Computed values

According to DFT-HSE06, Sr₄SbNBr₂ in P2₁/m, no. 11 has an average distance from the N site to its 6 nearest neighbors of 2.726 Å.